Computed values

Within revTPSS, Zn₂CaN₂ (P3̄m1) is found to have an electron effective mass of 0.10 m_0.
Within rSCAN, beta-Li₃N is found to have an electron effective mass of 0.36 m_0.
Experiment gives InP (F-43m) an electron mass of 0.077 m_e (conductivity). Within vdW-DF-C09, ZB InP is found to have an electron effective mass of 0.04 m_0.
zinc-blende AlP (+1% equibiaxial strain in (001), other strain components zero) was studied in revPBE+D3 (remark: doubtful: the result may have an error that comes from the set-up or the analysis), where its electron effective mass equals 0.34 m_0.
NaN3 (R-3m) (at 10 GPa) was studied in GGA-PBEsol, where its electron effective mass equals 1.28 m_0.
Within r²SCAN, RbLiO (P4/nmm) is found to have an electron effective mass of 0.48 m_0.
rock-salt CaS was studied in GGA-PBEsol, where its electron effective mass equals 0.40 m_0.
rock-salt BaS was studied in GLLB-SC, where its electron effective mass equals 0.46 m_0.
Within GLLB-SC, MgCN₂ (R3̄m) ((0001)-plane biaxial strain: +2.4%) is found to have an electron effective mass of 1.11 m_0.
AlIn₂As₃ (Imm2) was studied in GGA-PBEsol (remark: doubtful: the gap is so narrow that the bands may be inverted), where its electron effective mass equals 0.02 m_0.
Within PBE+D3, calcite-type NaNO₃ is found to have an electron effective mass of 2.50 m_0.
ordered Sc₀.₅In₀.₅N (R3m) (under an applied pressure of 5 GPa) was studied in r²SCAN+rVV10, where its electron effective mass equals 0.22 m_0.
As measured, unstrained SiC (6H, P63mc) has an electron mass of 0.69 m_e. moissanite-6H (SiC) (under uniaxial strain of +1.5% in the [0001] direction) was studied in GGA-PBE (remark: doubtful), where its electron effective mass equals 0.50 m_0.
ZnSiN2 (P3m1) (+1% biaxial strain in the (10-10) plane) was studied in GGA-PBEsol, where its electron effective mass equals 0.23 m_0.
c-BAs (under an applied pressure of 5 GPa) was studied in GLLB-SC, where its electron effective mass equals 0.29 m_0.
Within GGA-PBEsol, K₂Te (Fm3̄m) is found to have an electron effective mass of 0.29 m_0.
GaB2N2P (I-4m2) (+2.4% biaxial strain in the (001) plane) was studied in GGA-PBEsol, where its electron effective mass equals 0.41 m_0.
AlBAs2 (R3m) (-0.75% biaxial strain in the (0001) plane) was studied in GGA-PBEsol (remark: doubtful: the gap is so narrow that the bands may be inverted), where its electron effective mass equals 0.32 m_0.
rorisite (CaFCl) (+3% equibiaxial strain in (001), other strain components zero) was studied in r²SCAN, where its electron effective mass equals 0.70 m_0.
Within LDA, AlGaInP₃ (P3m1) (under uniaxial strain of +1.6% in the [0001] direction) is found to have an electron effective mass of 0.12 m_0.
Experiment gives GaP (F-43m) an electron mass of 0.25 m_e (n-type, cyclotron mass, B along [100], pulsed-field cyclotron resonance). Within rSCAN, zinc-blende GaP (+1.5% equibiaxial strain in (001), other strain components zero) (remark: doubtful: the k-points may have missed a band edge, or a crossing of bands) is found to have an electron effective mass of 0.31 m_0.
Within GGA-PBEsol, AlYN₂ (P4/nmm) (remark: doubtful: the gap is so narrow that the bands may be inverted) is found to have an electron effective mass of 0.20 m_0.
Al₂ScN₃ (P3m1) (under uniaxial strain of +2% in the [0001] direction) was studied in GGA-PBEsol, where its electron effective mass equals 1.21 m_0.
antifluorite Rb₂Se ((001)-plane biaxial strain: +1.2%) was studied in GGA-PBE, where its electron effective mass equals 0.32 m_0.
Within SCAN, Au₃CsSe₂ (P3̄m1) is found to have an electron effective mass of 0.33 m_0.
BN (F4̄3m) (+2% equibiaxial strain in (001), other strain components zero) was studied in GLLB-SC, where its electron effective mass equals 0.40 m_0.
Within LDA, ZnHgBeTe₃ (P3m1) is found to have an electron effective mass of 0.06 m_0.
Within MS2, MgLiAs (F4̄3m) (under an applied pressure of 5 GPa) is found to have an electron effective mass of 0.29 m_0.
Within AM05, wurtzite AlN ((0001)-plane biaxial strain: -1.5%) is found to have an electron effective mass of 0.31 m_0.
rock-salt CaSe (under an applied pressure of 6 GPa) was studied in GGA-PBEsol, where its electron effective mass equals 0.33 m_0.
Cd₂CaP₂ (P3̄m1) was studied in GGA-PBEsol, where its electron effective mass equals 0.11 m_0.
AlHfCN (P3m1) was studied in GGA-PBE (remark: doubtful: the gap is so narrow that the bands may be inverted), where its electron effective mass equals 0.31 m_0.